Computed values

1. hexagonal AlN(10-10) grown on hexagonal Si3N4(11-20): r2SCAN+rVV10 with HSE06 band edges valence offset (film less substrate) 0.485 eV, conduction offset (film less substrate) 0.339 eV
2. P21/c La2SiO5(100) on Fm-3m HfO2(110): r2SCAN+rVV10 with HSE06 band edges valence offset (film less substrate) -0.150 eV, conduction offset (film less substrate) 0.660 eV
3. rhombohedral NaInS2(10-14) grown on cubic BaTe(100): r2SCAN+rVV10 with HSE06 band edges valence offset (film less substrate) -1.19 eV, conduction offset (film less substrate) -0.431 eV
4. rhombohedral Sr3P2O8(01-12) grown on tetragonal CuGaS2(110): r2SCAN+rVV10 with HSE06 band edges valence offset (film less substrate) -3.00 eV, conduction offset (film less substrate) 2.35 eV
5. cubic SrTiO3(100) grown on tetragonal AlGaAs2(001) [zincblende (100)], fit 2: r2SCAN+rVV10 with HSE06 band edges valence offset (film less substrate) -2.46 eV, conduction offset (film less substrate) -0.870 eV
6. cubic Rb3AuO(110) grown on cubic Gd2Sn2O7(110): r2SCAN+rVV10 with HSE06 band edges (remark: 4f levels left out) valence offset (film less substrate) 3.02 eV, conduction offset (film less substrate) -0.566 eV
7. cubic OsSi(110) grown on monoclinic HfSe3(001): r2SCAN+rVV10 with HSE06 band edges valence offset (film less substrate) 0.329 eV, conduction offset (film less substrate) 0.296 eV
8. cubic SrO(100) grown on orthorhombic ZrGeTe4(010): r2SCAN+rVV10 with HSE06 band edges valence offset (film less substrate) -1.30 eV, conduction offset (film less substrate) 2.84 eV
9. monoclinic SrNb2O6(010) grown on monoclinic Cu2SnS3(010): r2SCAN+rVV10 with HSE06 band edges valence offset (film less substrate) -2.37 eV, conduction offset (film less substrate) 1.54 eV
10. tetragonal ZnF2(101) grown on monoclinic Ga2O3(100): r2SCAN+rVV10 with HSE06 band edges valence offset (film less substrate) -0.794 eV, conduction offset (film less substrate) 1.19 eV
11. cubic DyNiSb(110) grown on tetragonal CuGaS2(110): r2SCAN+rVV10 with HSE06 band edges (remark: 4f levels left out) valence offset (film less substrate) 0.896 eV, conduction offset (film less substrate) -0.856 eV
12. orthorhombic Sr2SnS4(010) grown on cubic GaAs(110): r2SCAN+rVV10 with HSE06 band edges valence offset (film less substrate) -1.53 eV, conduction offset (film less substrate) 0.749 eV
13. tetragonal PrSF(001) grown on rhombohedral RbHoS2(11-20), fit 2: r2SCAN+rVV10 with HSE06 band edges (remark: 4f levels left out) valence offset (film less substrate) -0.500 eV, conduction offset (film less substrate) -1.58 eV
14. Pnma SrTa2O6(101) on P21/c Ba2TiO4(001): r2SCAN+rVV10 with HSE06 band edges valence offset (film less substrate) 0.0787 eV, conduction offset (film less substrate) -0.883 eV
15. hexagonal LiO(11-20) grown on cubic ZnTe(110): r2SCAN+rVV10 with HSE06 band edges valence offset (film less substrate) -2.39 eV, conduction offset (film less substrate) -0.0657 eV
16. rhombohedral B6P(0001) grown on hexagonal MoSe2(0001): r2SCAN+rVV10 with HSE06 band edges valence offset (film less substrate) -1.25 eV, conduction offset (film less substrate) 0.550 eV